First-principles data

1. Mg2Zn2SnSiO8 (Imm2): MACE-MPA-0 (machine-learned potential) enthalpy of formation -2.2 eV/atom
2. Hf6ZrTiO16 (Amm2): PBEsol enthalpy of formation -3.5 eV/atom
3. TiNbO4 (Cmmm): PBEsol (remark: doubtful: it includes the strain energy of another functional's geometry) enthalpy of formation -2.9 eV/atom
4. LaIn2Ga4 (Cmm2): revPBE (remark: doubtful: it includes the strain energy of another functional's geometry) enthalpy of formation -0.3 eV/atom